Relaxed structures from a DFT study of the Ga vacancy at the perfect basal screw dislocation in GaN (P63mc)

They can include metastable forms and reference structures, such as a clean host or a free molecule. Learned potentials proposed many of the starting structures, and made any amorphous part.

The defect in the perfect supercell (Ga287N288, charge +2, net moment 0.7 μB), relaxed in r2SCAN:
575
Lattice="16.5425 -15.5511 0 16.5425 15.5511 0 0 0 12.7345" pbc="T T T"
N 18.382 -13.36 0.004
Ga 14.693 -12.948 0.001
N 14.702 -11.004 0.001
N 20.227 -11.004 0
Ga 12.86 -10.367 0
Ga 18.381 -10.372 0.001
N 12.866 -8.417 0
N 18.381 -8.422 0.001
N 23.894 -8.418 0
Ga 9.192 -7.781 0
Ga 14.703 -7.776 0.001
Ga 20.218 -7.777 0.001
N 9.192 -5.828 -0.001
N 14.705 -5.826 0
N 20.218 -5.827 0
N 25.731 -5.828 0
Ga 12.867 -5.187 -0.001
Ga 18.38 -5.185 -0.001
Ga 23.893 -5.187 -0.001
N 7.352 -3.236 -0.001
N 12.868 -3.235 -0.001
N 18.38 -3.234 0
N 23.892 -3.235 0.001
N 29.405 -3.237 0.001
Ga 9.193 -2.599 -0.001
Ga 14.706 -2.596 0
Ga 20.218 -2.595 0.001
Ga 25.729 -2.597 0.001
N 14.706 -0.643 -0.001
N 20.218 -0.643 0
N 25.729 -0.645 0.001
N 31.233 -0.646 0.001
Ga 18.38 -0.004 -0.001
Ga 23.891 -0.005 0
Ga 29.387 -0.004 0.001
N 7.354 1.948 -0.001
N 12.867 1.948 -0.001
N 18.38 1.949 0
N 23.893 1.948 0.001
N 29.407 1.949 0.001
Ga 3.73 2.595 0
Ga 9.196 2.587 -0.001
Ga 14.705 2.587 0
Ga 20.218 2.587 0.001
Ga 25.73 2.587 0.001
N 9.191 4.539 -0.001
N 14.704 4.54 -0.001
N 20.218 4.54 0
N 25.733 4.539 0
Ga 7.356 5.182 -0.001
Ga 12.865 5.177 -0.001
Ga 18.38 5.177 -0.001
Ga 23.895 5.177 0
N 12.864 7.13 0
N 18.381 7.133 0
N 23.896 7.13 0
Ga 9.19 7.771 0
Ga 14.701 7.763 0
Ga 20.22 7.765 0
N 14.699 9.717 0
N 20.22 9.724 -0.001
Ga 18.381 10.342 -0.001
Ga 12.861 10.359 0
Ga 14.697 12.944 0.001
N 15.611 -13.597 1.594
Ga 17.434 -12.955 1.638
N 11.947 -11.01 1.592
N 17.457 -11.002 1.599
Ga 15.614 -10.363 1.594
Ga 21.144 -10.363 1.597
N 10.11 -8.419 1.592
N 15.623 -8.416 1.593
N 21.138 -8.416 1.592
Ga 11.947 -7.779 1.593
Ga 17.462 -7.776 1.592
Ga 22.978 -7.777 1.592
N 6.437 -5.83 1.591
N 11.949 -5.827 1.591
N 17.462 -5.826 1.591
N 22.975 -5.826 1.592
Ga 10.111 -5.189 1.591
Ga 15.624 -5.186 1.591
Ga 21.137 -5.186 1.591
Ga 26.649 -5.19 1.592
N 4.597 -3.247 1.596
N 10.111 -3.236 1.591
N 15.624 -3.235 1.591
N 21.136 -3.235 1.592
N 26.649 -3.237 1.593
Ga 6.437 -2.603 1.592
Ga 11.95 -2.597 1.591
Ga 17.462 -2.595 1.592
Ga 22.974 -2.596 1.593
Ga 28.484 -2.6 1.594
N 6.442 -0.646 1.594
N 11.949 -0.644 1.59
N 17.462 -0.643 1.591
N 22.974 -0.644 1.592
N 28.483 -0.645 1.594
Ga 4.614 0.018 1.635
Ga 10.113 -0.005 1.59
Ga 15.624 -0.004 1.59
Ga 21.136 -0.004 1.591
Ga 26.643 -0.005 1.593
Ga 32.112 0.017 1.586
N 10.11 1.947 1.591
N 15.624 1.949 1.591
N 21.137 1.949 1.592
N 26.649 1.947 1.593
N 4.603 1.955 1.601
Ga 6.45 2.593 1.595
Ga 11.95 2.587 1.591
Ga 17.462 2.587 1.592
Ga 22.975 2.587 1.593
Ga 28.483 2.589 1.594
N 6.435 4.542 1.592
N 11.947 4.539 1.591
N 17.462 4.541 1.591
N 22.976 4.54 1.592
Ga 10.11 5.179 1.591
Ga 15.623 5.177 1.591
Ga 21.138 5.177 1.591
Ga 26.649 5.179 1.592
N 10.108 7.131 1.592
N 15.623 7.131 1.592
N 21.139 7.131 1.591
Ga 11.946 7.769 1.592
Ga 17.461 7.765 1.593
Ga 22.979 7.766 1.592
N 11.945 9.723 1.592
N 17.46 9.725 1.592
Ga 15.615 10.348 1.592
Ga 21.143 10.348 1.595
N 15.616 12.303 1.59
Ga 17.458 12.909 1.592
N 0.799 -0.716 1.789
N 18.386 -13.596 3.193
Ga 14.691 -12.958 3.195
N 14.702 -11.01 3.186
N 20.219 -11.003 3.185
Ga 12.862 -10.369 3.185
Ga 18.383 -10.362 3.191
N 12.867 -8.418 3.184
N 18.381 -8.415 3.185
N 23.894 -8.418 3.184
Ga 9.192 -7.781 3.184
Ga 14.703 -7.777 3.186
Ga 20.22 -7.775 3.185
N 9.192 -5.828 3.183
N 14.705 -5.826 3.183
N 20.218 -5.825 3.184
N 25.731 -5.828 3.184
Ga 7.356 -5.192 3.183
Ga 12.867 -5.187 3.183
Ga 18.38 -5.186 3.183
Ga 23.893 -5.187 3.184
N 7.354 -3.237 3.183
N 12.867 -3.235 3.183
N 18.38 -3.234 3.184
N 23.893 -3.235 3.184
N 29.406 -3.237 3.184
Ga 3.679 -2.605 3.185
Ga 9.194 -2.599 3.183
Ga 14.706 -2.596 3.184
Ga 20.218 -2.595 3.184
Ga 25.73 -2.598 3.185
N 3.682 -0.645 3.191
N 9.195 -0.646 3.182
N 14.706 -0.643 3.183
N 20.218 -0.643 3.184
N 25.73 -0.645 3.185
N 31.234 -0.646 3.191
Ga 1.869 0.018 3.216
Ga 7.364 -0.004 3.191
Ga 12.868 -0.005 3.182
Ga 18.38 -0.004 3.183
Ga 23.891 -0.005 3.184
Ga 29.391 -0.004 3.188
N 7.356 1.948 3.186
N 12.867 1.948 3.183
N 18.38 1.949 3.183
N 23.893 1.948 3.184
N 29.403 1.947 3.186
Ga 3.682 2.604 3.191
Ga 9.197 2.588 3.185
Ga 14.705 2.587 3.184
Ga 20.218 2.587 3.184
Ga 25.73 2.587 3.185
N 9.191 4.54 3.183
N 14.704 4.54 3.183
N 20.219 4.54 3.183
N 25.733 4.539 3.184
Ga 7.356 5.182 3.185
Ga 12.866 5.178 3.183
Ga 18.38 5.177 3.183
Ga 23.894 5.178 3.184
N 12.865 7.131 3.184
N 18.38 7.132 3.184
N 23.896 7.131 3.184
Ga 9.19 7.771 3.184
Ga 14.702 7.766 3.185
Ga 20.22 7.764 3.185
N 14.701 9.72 3.186
N 20.221 9.718 3.185
Ga 18.383 10.349 3.188
Ga 12.862 10.359 3.184
N 18.385 12.305 3.186
Ga 14.699 12.947 3.184
N 15.623 -13.604 4.776
Ga 17.457 -12.957 4.786
N 11.947 -11.012 4.777
N 17.461 -11.009 4.777
Ga 15.621 -10.368 4.777
Ga 21.141 -10.365 4.778
N 10.11 -8.42 4.776
N 15.624 -8.418 4.776
N 21.137 -8.416 4.776
Ga 11.948 -7.78 4.777
Ga 17.46 -7.775 4.777
Ga 22.977 -7.777 4.776
N 6.435 -5.829 4.775
N 11.949 -5.828 4.775
N 17.462 -5.825 4.775
N 22.974 -5.826 4.775
Ga 10.111 -5.19 4.774
Ga 15.623 -5.186 4.775
Ga 21.137 -5.186 4.775
Ga 26.649 -5.19 4.775
N 4.597 -3.237 4.774
N 10.111 -3.237 4.774
N 15.624 -3.234 4.775
N 21.136 -3.234 4.776
N 26.649 -3.237 4.776
Ga 6.438 -2.601 4.776
Ga 11.95 -2.597 4.775
Ga 17.462 -2.595 4.776
Ga 22.974 -2.596 4.777
Ga 28.486 -2.6 4.777
N 0.918 -0.646 4.781
N 6.438 -0.646 4.776
N 11.95 -0.645 4.774
N 17.462 -0.643 4.775
N 22.974 -0.644 4.776
N 28.485 -0.646 4.779
Ga 4.608 -0.003 4.784
Ga 10.115 -0.005 4.775
Ga 15.624 -0.004 4.774
Ga 21.136 -0.004 4.775
Ga 26.645 -0.005 4.777
Ga 32.161 -0.005 4.778
N 4.597 1.949 4.775
N 10.112 1.947 4.775
N 15.624 1.948 4.775
N 21.137 1.948 4.776
N 26.649 1.947 4.777
Ga 6.439 2.59 4.777
Ga 11.95 2.587 4.775
Ga 17.462 2.587 4.776
Ga 22.974 2.586 4.777
Ga 28.484 2.588 4.779
N 6.434 4.541 4.775
N 11.948 4.54 4.775
N 17.461 4.54 4.775
N 22.976 4.539 4.776
Ga 10.111 5.179 4.775
Ga 15.623 5.177 4.775
Ga 21.138 5.177 4.775
Ga 26.65 5.179 4.776
N 10.108 7.132 4.775
N 15.623 7.131 4.776
N 21.139 7.13 4.776
Ga 11.946 7.769 4.776
Ga 17.46 7.766 4.777
Ga 22.977 7.768 4.776
N 11.945 9.723 4.776
N 17.46 9.721 4.776
Ga 15.621 10.358 4.775
Ga 21.141 10.358 4.776
N 15.624 12.315 4.774
Ga 17.461 12.946 4.776
N 18.384 -13.604 6.367
Ga 14.7 -12.963 6.369
N 14.704 -11.012 6.368
N 20.219 -11.009 6.367
Ga 12.864 -10.371 6.367
Ga 18.382 -10.366 6.368
N 12.867 -8.419 6.368
N 18.381 -8.417 6.368
N 23.894 -8.419 6.367
Ga 9.192 -7.781 6.368
Ga 14.704 -7.778 6.368
Ga 20.219 -7.775 6.368
N 9.192 -5.828 6.367
N 14.706 -5.827 6.367
N 20.218 -5.825 6.367
N 25.731 -5.828 6.367
Ga 7.356 -5.191 6.366
Ga 12.867 -5.188 6.366
Ga 18.38 -5.185 6.367
Ga 23.893 -5.188 6.367
N 7.355 -3.237 6.366
N 12.868 -3.236 6.367
N 18.38 -3.234 6.367
N 23.893 -3.235 6.368
N 29.408 -3.237 6.368
Ga 3.679 -2.602 6.366
Ga 9.194 -2.599 6.367
Ga 14.706 -2.596 6.367
Ga 20.218 -2.595 6.368
Ga 25.73 -2.598 6.368
N 3.679 -0.646 6.366
N 9.195 -0.645 6.366
N 14.706 -0.643 6.366
N 20.218 -0.643 6.367
N 25.73 -0.645 6.368
N 31.246 -0.645 6.368
Ga 1.846 -0.003 6.367
Ga 7.361 -0.005 6.365
Ga 12.869 -0.005 6.366
Ga 18.38 -0.004 6.366
Ga 23.891 -0.005 6.367
Ga 29.405 -0.006 6.368
N 7.355 1.947 6.366
N 12.868 1.948 6.366
N 18.38 1.948 6.367
N 23.893 1.947 6.368
N 29.408 1.947 6.368
Ga 3.68 2.592 6.367
Ga 9.194 2.588 6.367
Ga 14.706 2.587 6.367
Ga 20.218 2.586 6.368
Ga 25.729 2.587 6.369
N 9.191 4.54 6.366
N 14.704 4.539 6.367
N 20.219 4.539 6.367
N 25.732 4.539 6.368
Ga 7.355 5.181 6.366
Ga 12.867 5.178 6.366
Ga 18.381 5.177 6.366
Ga 23.894 5.178 6.367
N 12.865 7.131 6.367
N 18.381 7.13 6.367
N 23.896 7.131 6.367
Ga 9.19 7.771 6.367
Ga 14.703 7.769 6.367
Ga 20.22 7.767 6.367
N 14.703 9.723 6.367
N 20.219 9.722 6.366
Ga 12.864 10.36 6.367
Ga 18.381 10.357 6.366
N 18.382 12.314 6.366
Ga 14.702 12.95 6.368
Ga 4.608 -0.003 7.947
N 15.624 -13.604 7.961
Ga 17.458 -12.957 7.95
N 11.947 -11.012 7.959
N 17.461 -11.01 7.958
Ga 15.621 -10.368 7.958
Ga 21.141 -10.366 7.956
N 10.11 -8.42 7.959
N 15.624 -8.418 7.96
N 21.137 -8.416 7.959
Ga 11.948 -7.78 7.959
Ga 17.461 -7.776 7.959
Ga 22.977 -7.777 7.959
N 6.435 -5.829 7.958
N 11.949 -5.828 7.958
N 17.462 -5.825 7.959
N 22.974 -5.826 7.959
Ga 10.112 -5.19 7.958
Ga 15.623 -5.186 7.958
Ga 21.137 -5.186 7.958
Ga 26.649 -5.19 7.958
N 4.598 -3.237 7.957
N 10.112 -3.237 7.958
N 15.624 -3.235 7.959
N 21.136 -3.234 7.959
N 26.65 -3.237 7.96
Ga 6.438 -2.601 7.957
Ga 11.95 -2.597 7.959
Ga 17.462 -2.595 7.96
Ga 22.974 -2.596 7.96
Ga 28.486 -2.6 7.959
N 0.918 -0.647 7.953
N 6.439 -0.646 7.955
N 11.951 -0.645 7.958
N 17.462 -0.643 7.959
N 22.974 -0.644 7.959
N 28.486 -0.646 7.958
Ga 10.116 -0.005 7.956
Ga 15.624 -0.004 7.958
Ga 21.136 -0.004 7.959
Ga 26.646 -0.006 7.958
Ga 32.162 -0.006 7.958
N 4.598 1.949 7.958
N 10.112 1.947 7.957
N 15.624 1.948 7.959
N 21.137 1.948 7.959
N 26.649 1.947 7.96
Ga 6.439 2.59 7.956
Ga 11.951 2.587 7.958
Ga 17.462 2.587 7.959
Ga 22.974 2.586 7.96
Ga 28.484 2.588 7.958
N 6.434 4.541 7.958
N 11.948 4.54 7.958
N 17.461 4.54 7.958
N 22.976 4.539 7.959
Ga 10.111 5.179 7.957
Ga 15.623 5.177 7.958
Ga 21.138 5.176 7.958
Ga 26.65 5.179 7.959
N 10.108 7.132 7.959
N 15.623 7.13 7.958
N 21.139 7.13 7.958
Ga 11.946 7.769 7.959
Ga 17.46 7.766 7.958
Ga 22.978 7.768 7.959
N 11.945 9.723 7.959
N 17.46 9.72 7.957
Ga 15.621 10.358 7.958
Ga 21.141 10.357 7.956
N 15.624 12.315 7.96
Ga 17.462 12.945 7.958
N 18.387 -13.598 9.543
Ga 14.692 -12.959 9.543
N 20.219 -11.004 9.55
Ga 18.383 -10.363 9.545
N 9.193 -5.828 9.55
Ga 7.356 -5.192 9.549
Ga 12.867 -5.188 9.55
N 7.355 -3.237 9.549
Ga 3.68 -2.607 9.547
Ga 9.195 -2.6 9.55
N 3.683 -0.646 9.541
N 9.196 -0.646 9.549
N 31.237 -0.647 9.547
Ga 1.871 0.016 9.518
Ga 7.366 -0.004 9.539
Ga 12.869 -0.005 9.55
Ga 29.393 -0.004 9.549
N 7.357 1.948 9.547
Ga 3.682 2.603 9.544
Ga 9.197 2.588 9.549
N 9.191 4.54 9.55
Ga 7.356 5.182 9.548
Ga 12.866 5.177 9.55
Ga 18.38 5.177 9.55
Ga 14.702 7.766 9.55
Ga 20.221 7.763 9.549
N 14.701 9.72 9.549
N 20.221 9.717 9.547
Ga 18.384 10.347 9.544
Ga 12.862 10.359 9.55
N 18.387 12.302 9.546
N 14.703 -11.01 9.55
Ga 12.862 -10.37 9.55
N 12.867 -8.419 9.551
N 18.381 -8.416 9.551
N 23.894 -8.418 9.55
Ga 9.192 -7.781 9.551
Ga 14.704 -7.777 9.55
Ga 20.219 -7.775 9.55
N 14.705 -5.826 9.551
N 20.218 -5.825 9.551
N 25.731 -5.828 9.551
Ga 18.38 -5.186 9.55
Ga 23.893 -5.187 9.55
N 12.868 -3.236 9.55
N 18.38 -3.234 9.551
N 23.893 -3.235 9.551
N 29.406 -3.237 9.552
Ga 14.706 -2.596 9.551
Ga 20.218 -2.595 9.552
Ga 25.73 -2.598 9.551
N 14.706 -0.643 9.55
N 20.218 -0.643 9.551
N 25.73 -0.645 9.551
Ga 18.38 -0.004 9.55
Ga 23.891 -0.005 9.55
N 12.867 1.948 9.55
N 18.38 1.949 9.551
N 23.893 1.948 9.551
N 29.404 1.947 9.551
Ga 14.705 2.587 9.551
Ga 20.218 2.587 9.552
Ga 25.73 2.587 9.552
N 14.704 4.54 9.55
N 20.219 4.54 9.55
N 25.733 4.539 9.551
Ga 23.895 5.177 9.55
N 12.865 7.131 9.55
N 18.38 7.131 9.55
N 23.896 7.13 9.55
Ga 9.19 7.771 9.551
Ga 14.7 12.947 9.551
N 0.802 -0.72 10.945
N 15.612 -13.598 11.144
Ga 17.436 -12.959 11.101
N 11.947 -11.011 11.143
N 17.458 -11.006 11.137
Ga 15.615 -10.364 11.141
Ga 21.144 -10.363 11.137
N 10.11 -8.42 11.143
N 15.623 -8.416 11.143
N 21.138 -8.416 11.143
Ga 11.947 -7.779 11.143
Ga 17.462 -7.777 11.144
Ga 22.977 -7.777 11.143
N 6.437 -5.831 11.142
N 11.949 -5.827 11.142
N 17.462 -5.827 11.143
N 22.975 -5.826 11.143
Ga 10.111 -5.189 11.141
Ga 15.624 -5.186 11.142
Ga 21.137 -5.186 11.142
Ga 26.649 -5.19 11.142
N 4.598 -3.248 11.135
N 10.111 -3.236 11.142
N 15.624 -3.235 11.143
N 21.136 -3.235 11.143
N 26.649 -3.237 11.143
Ga 6.438 -2.604 11.14
Ga 11.95 -2.597 11.143
Ga 17.462 -2.595 11.143
Ga 22.974 -2.596 11.143
Ga 28.484 -2.6 11.143
N 6.446 -0.646 11.136
N 11.949 -0.644 11.142
N 17.462 -0.643 11.142
N 22.974 -0.644 11.143
N 28.484 -0.645 11.142
Ga 4.619 0.017 11.095
Ga 10.114 -0.005 11.141
Ga 15.624 -0.004 11.142
Ga 21.136 -0.004 11.142
Ga 26.643 -0.005 11.142
N 10.111 1.947 11.141
N 15.624 1.949 11.142
N 21.137 1.949 11.143
N 26.649 1.947 11.144
N 4.603 1.955 11.133
Ga 6.45 2.593 11.138
Ga 11.95 2.587 11.142
Ga 17.462 2.587 11.143
Ga 22.975 2.587 11.143
Ga 28.484 2.589 11.143
N 6.436 4.542 11.141
N 11.947 4.539 11.142
N 17.462 4.541 11.142
N 22.976 4.54 11.143
Ga 10.11 5.179 11.141
Ga 15.623 5.177 11.141
Ga 21.138 5.177 11.142
Ga 26.65 5.179 11.142
N 10.108 7.131 11.142
N 15.623 7.131 11.142
N 21.139 7.131 11.143
Ga 11.946 7.769 11.143
Ga 17.461 7.765 11.142
Ga 22.979 7.766 11.143
N 11.945 9.723 11.142
N 17.46 9.724 11.141
Ga 15.615 10.348 11.142
Ga 21.143 10.348 11.136
N 15.616 12.302 11.145
Ga 17.458 12.906 11.139
Ga 32.115 0.016 11.153
Ga 7.355 -5.192 12.733
Ga 3.68 -2.643 12.732
N 3.911 -0.718 12.731
N 9.192 -0.645 12.733
Ga 7.359 -0.005 12.732
Ga 12.868 -0.005 12.733
N 18.38 12.323 12.733
